reaction Co(acac)3(g) + 2 SiH4(g) → CoSi2(s) + 6 C2H4(g) + 3 CO2(g) + 5/2 H2(g), acac: acetylacetonate by r2SCAN+rVV10//rev-vdW-DF2 (remark: this method missed its lab check, putting depositions too far uphill) → reaction energy from total electronic energies 3.36 eV, free energy of reaction, ΔG_r, at 200 °C and a partial pressure of 1 bar for each gas -3.06 eV, free energy of reaction, ΔG_r, at 300 °C and a partial pressure of 1 bar for each gas -4.31 eV, free energy of reaction, ΔG_r, at 400 °C and a partial pressure of 1 bar for each gas -5.55 eV
α-quartz silicon(IV) oxide in No. 154, interstitial hydrogen neighboring a germanium dopant on a silicon site, charge 0, spin 1/2, about C1 symmetry by HSE06 (remark: this charge is never the stable one) → total spin population on the Ge atoms 0.54 electrons, total spin population on the H atoms 0.00 electrons, total spin population on the O atoms 0.45 electrons, total spin population on the Si atoms 0.01 electrons